Relaxed structures from a DFT study of cyclo[C(CH3)CH2CH2CH2CH2] adsorbed on Si-terminated HfSi(210) (axes b < c < a)

They can include metastable forms and reference structures, such as a clean host or a free molecule. Learned potentials proposed many of the starting structures, and made any amorphous part.

A slab (C6H11Hf24Si24), relaxed in rev-vdW-DF2 with the first 20 atoms held:
65
Lattice="11.48 0 0 -4.7718 9.3161 0 0 0 25" pbc="T T F"
Si 0.788 1.233 6
Si 4.815 4.577 6
Si -1.598 5.891 6
Si 2.429 9.235 6
Hf 9.566 1.217 6.156
Hf 3.223 2.393 6.156
Hf 7.18 5.875 6.156
Hf 0.837 7.051 6.156
Hf 6.514 2.595 6.669
Hf 0.172 3.771 6.669
Hf 4.129 7.253 6.669
Hf -2.214 8.428 6.669
Si 4.923 0.411 6.825
Si 8.95 3.754 6.825
Si 2.537 5.069 6.825
Si 6.564 8.412 6.825
Si 2.329 3.303 8.543
Si 7.395 4.618 8.543
Si -0.057 7.961 8.543
Si 5.009 9.276 8.543
Hf 4.689 4.619 8.749
Hf 0.739 1.113 8.761
Hf -1.645 5.768 8.756
Hf 2.306 9.261 8.762
Hf 4.032 1.344 9.228
Hf 1.648 5.999 9.222
Hf 6.799 7.144 9.237
Si 6.462 2.525 9.348
Hf 9.184 2.483 9.26
Si 0.079 3.759 9.35
Si -2.309 8.423 9.344
Si 4.079 7.171 9.433
Hf 2.239 3.344 11.189
Hf 7.397 4.528 11.183
Hf -0.139 7.998 11.171
Hf 4.99 9.199 11.19
Si 4.949 3.318 11.281
Si 2.569 7.989 11.349
Si -0.143 2.082 11.374
Si -2.527 6.745 11.352
Hf 1.603 0.097 11.618
Hf 6.747 1.245 11.615
Hf -0.805 4.747 11.618
Hf 4.312 5.874 11.947
Si 4.006 1.201 12.042
Si 1.553 5.884 11.986
Si 6.68 7.232 12.011
Si 9.04 2.542 12.075
H 5.428 4.755 13.389
H 2.616 3.56 13.887
C 3.817 6.1 14.25
H 4.964 7.983 14.338
C 4.964 5.11 14.395
H 3.209 8.173 14.532
H 1.647 5.74 14.596
H 4.845 2.912 14.679
C 4.064 7.515 14.763
C 2.895 3.939 14.896
H 5.857 5.538 14.88
C 2.636 5.438 14.979
C 4.413 3.843 15.08
H 2.327 3.344 15.626
H 4.18 7.506 15.867
H 2.666 5.747 16.046
H 4.659 3.888 16.153

A slab (C6H11Hf24Si24), relaxed in rev-vdW-DF2 with the first 20 atoms held:
65
Lattice="11.48 0 0 -4.7718 9.3161 0 0 0 25" pbc="T T F"
Si 0.788 1.233 6
Si 4.815 4.577 6
Si -1.598 5.891 6
Si 2.429 9.235 6
Hf 9.566 1.217 6.156
Hf 3.223 2.393 6.156
Hf 7.18 5.875 6.156
Hf 0.837 7.051 6.156
Hf 6.514 2.595 6.669
Hf 0.172 3.771 6.669
Hf 4.129 7.253 6.669
Hf -2.214 8.428 6.669
Si 4.923 0.411 6.825
Si 8.95 3.754 6.825
Si 2.537 5.069 6.825
Si 6.564 8.412 6.825
Si 2.329 3.303 8.543
Si 7.395 4.618 8.543
Si -0.057 7.961 8.543
Si 5.009 9.276 8.543
Hf 4.686 4.614 8.746
Hf 0.734 1.105 8.761
Hf -1.645 5.762 8.764
Hf 2.301 9.269 8.759
Hf 4.026 1.336 9.24
Hf 9.177 2.485 9.257
Hf 1.646 5.99 9.252
Hf 6.789 7.142 9.255
Si -2.31 8.413 9.344
Si 6.451 2.528 9.354
Si 0.081 3.755 9.358
Si 4.064 7.182 9.363
Hf 2.239 3.319 11.168
Hf 7.362 4.53 11.191
Hf -0.163 8 11.167
Hf 4.977 9.192 11.185
Si 4.938 3.327 11.341
Si 2.547 7.985 11.321
Si -0.155 2.073 11.364
Si -2.536 6.73 11.361
Hf 1.587 0.081 11.62
Hf 6.731 1.241 11.622
Hf -0.824 4.728 11.625
Hf 4.378 5.902 11.651
Si 3.978 1.191 12.055
Si 9.018 2.538 12.074
Si 6.66 7.21 12.071
Si 1.584 5.849 12.18
H 3.988 5.002 13.843
H 4.05 6.849 13.863
H -0.704 4.97 14.012
C 2.047 5.989 14.133
H -0.712 7.3 14.236
H 1.545 8.144 14.24
H 1.45 3.851 14.348
C 3.561 5.939 14.284
C 1.325 4.831 14.841
C 1.41 7.211 14.811
C -0.136 5.292 14.921
C -0.078 6.84 15.011
H 3.887 5.917 15.341
H -0.686 4.823 15.749
H 1.9 7.361 15.794
H 1.737 4.736 15.866
H -0.453 7.202 15.979

A slab (C6H11Hf24Si24), relaxed in rev-vdW-DF2 with the first 20 atoms held:
65
Lattice="11.48 0 0 -4.7718 9.3161 0 0 0 25" pbc="T T F"
Si 0.788 1.233 6
Si 4.815 4.577 6
Si -1.598 5.891 6
Si 2.429 9.235 6
Hf 9.566 1.217 6.156
Hf 3.223 2.393 6.156
Hf 7.18 5.875 6.156
Hf 0.837 7.051 6.156
Hf 6.514 2.595 6.669
Hf 0.172 3.771 6.669
Hf 4.129 7.253 6.669
Hf -2.214 8.428 6.669
Si 4.923 0.411 6.825
Si 8.95 3.754 6.825
Si 2.537 5.069 6.825
Si 6.564 8.412 6.825
Si 2.329 3.303 8.543
Si 7.395 4.618 8.543
Si -0.057 7.961 8.543
Si 5.009 9.276 8.543
Hf 0.74 1.112 8.766
Hf 4.681 4.616 8.753
Hf -1.645 5.766 8.756
Hf 2.295 9.279 8.755
Hf 1.637 5.994 9.25
Hf 6.789 7.142 9.248
Hf 4.03 1.34 9.251
Hf 9.169 2.478 9.261
Si 4.062 7.189 9.347
Si 6.449 2.535 9.369
Si 0.074 3.752 9.354
Si -2.304 8.418 9.353
Hf 2.246 3.338 11.185
Hf 7.363 4.561 11.168
Hf -0.138 8.004 11.184
Hf 4.996 9.181 11.16
Si -0.145 2.076 11.363
Si 4.953 3.33 11.352
Si -2.527 6.738 11.361
Si 2.572 7.994 11.355
Hf 1.595 0.091 11.627
Hf -0.764 4.777 11.619
Hf 4.36 5.91 11.618
Hf 6.724 1.237 11.658
Si 3.985 1.191 12.076
Si 1.627 5.859 12.066
Si 6.654 7.206 12.063
Si 9.048 2.595 12.169
H 7.583 0.536 13.859
H 6.623 2.106 13.936
H -1.004 4.739 13.948
C 8.798 2.351 14.143
H 10.461 0.889 14.267
C 7.51 1.55 14.322
H 0.358 2.853 14.319
H 8.069 4.452 14.285
C 10.018 1.726 14.835
C 8.726 3.735 14.807
C -1.295 4.19 14.882
C -0.465 2.891 15.05
H 7.273 1.359 15.386
H -1.114 4.931 15.673
H 9.696 1.315 15.812
H 8.33 3.615 15.835
H -0.007 2.841 16.048

A slab (C6H11Hf24Si24), relaxed in rev-vdW-DF2 with the first 20 atoms held:
65
Lattice="11.48 0 0 -4.7718 9.3161 0 0 0 25" pbc="T T F"
Si 0.788 1.233 6
Si 4.815 4.577 6
Si -1.598 5.891 6
Si 2.429 9.235 6
Hf 9.566 1.217 6.156
Hf 3.223 2.393 6.156
Hf 7.18 5.875 6.156
Hf 0.837 7.051 6.156
Hf 6.514 2.595 6.669
Hf 0.172 3.771 6.669
Hf 4.129 7.253 6.669
Hf -2.214 8.428 6.669
Si 4.923 0.411 6.825
Si 8.95 3.754 6.825
Si 2.537 5.069 6.825
Si 6.564 8.412 6.825
Si 2.329 3.303 8.543
Si 7.395 4.618 8.543
Si -0.057 7.961 8.543
Si 5.009 9.276 8.543
Hf 4.69 4.618 8.733
Hf 0.739 1.114 8.76
Hf -1.643 5.768 8.759
Hf 2.305 9.267 8.764
Hf 4.033 1.345 9.23
Hf 1.644 5.998 9.23
Hf 6.796 7.142 9.238
Hf 9.182 2.486 9.257
Si -2.307 8.424 9.345
Si 6.462 2.529 9.354
Si 0.078 3.76 9.352
Si 4.083 7.177 9.433
Hf 2.238 3.347 11.179
Hf 7.386 4.539 11.199
Hf -0.136 8.008 11.172
Hf 4.989 9.211 11.189
Si 4.949 3.313 11.273
Si -2.526 6.753 11.349
Si -0.145 2.09 11.367
Si 2.579 7.983 11.365
Hf 1.604 0.107 11.619
Hf 6.748 1.245 11.624
Hf -0.801 4.755 11.621
Hf 4.364 5.86 11.933
Si 4.004 1.206 12.046
Si 1.569 5.883 12.034
Si 6.685 7.252 12.008
Si 9.042 2.547 12.076
H 6.527 4.512 13.802
H 3.112 3.821 13.895
C 4.577 5.522 14.183
C 6.013 5.1 14.603
H 4.824 7.672 14.624
H 4.936 2.554 14.678
C 3.682 4.335 14.693
H 3.138 7.108 14.707
H 6.657 5.973 14.799
C 4.183 6.822 14.912
C 4.618 3.332 15.396
H 2.916 4.727 15.386
C 5.833 4.166 15.807
H 6.727 3.56 16.023
H 4.271 6.707 16.012
H 4.13 2.814 16.235
H 5.606 4.759 16.71

A slab (C6H11Hf24Si24), relaxed in rev-vdW-DF2 with the first 20 atoms held:
65
Lattice="11.48 0 0 -4.7718 9.3161 0 0 0 25" pbc="T T F"
Si 0.788 1.233 6
Si 4.815 4.577 6
Si -1.598 5.891 6
Si 2.429 9.235 6
Hf 9.566 1.217 6.156
Hf 3.223 2.393 6.156
Hf 7.18 5.875 6.156
Hf 0.837 7.051 6.156
Hf 6.514 2.595 6.669
Hf 0.172 3.771 6.669
Hf 4.129 7.253 6.669
Hf -2.214 8.428 6.669
Si 4.923 0.411 6.825
Si 8.95 3.754 6.825
Si 2.537 5.069 6.825
Si 6.564 8.412 6.825
Si 2.329 3.303 8.543
Si 7.395 4.618 8.543
Si -0.057 7.961 8.543
Si 5.009 9.276 8.543
Hf 4.685 4.62 8.747
Hf 0.738 1.111 8.76
Hf -1.638 5.766 8.758
Hf 2.305 9.266 8.759
Hf 4.027 1.341 9.234
Hf 1.643 5.997 9.228
Hf 6.798 7.137 9.239
Hf 9.181 2.484 9.255
Si -2.306 8.419 9.345
Si 6.458 2.529 9.355
Si 0.079 3.755 9.352
Si 4.081 7.18 9.428
Hf 2.23 3.332 11.168
Hf 7.389 4.547 11.196
Hf -0.136 8.011 11.172
Hf 4.989 9.216 11.188
Si 4.958 3.314 11.271
Si -2.521 6.754 11.342
Si 2.58 7.978 11.34
Si -0.145 2.085 11.369
Hf 1.602 0.1 11.62
Hf 6.752 1.239 11.619
Hf -0.796 4.754 11.62
Hf 4.396 5.885 11.93
Si 1.578 5.871 12.028
Si 6.685 7.246 12.007
Si 4.006 1.215 12.062
Si 9.044 2.545 12.075
H 3.972 4.362 13.375
H 6.994 4.62 13.842
C 4.759 6.307 14.235
H 2.86 7.421 14.339
C 4.21 4.893 14.379
H 4.314 8.42 14.534
H 6.855 6.994 14.564
H 5.331 3.002 14.666
C 3.876 7.433 14.758
C 6.586 4.821 14.86
H 3.22 4.851 14.864
C 6.119 6.268 14.953
C 5.29 4.03 15.06
H 7.38 4.554 15.572
H 3.784 7.363 15.863
H 5.963 6.526 16.023
H 5.061 3.962 16.137
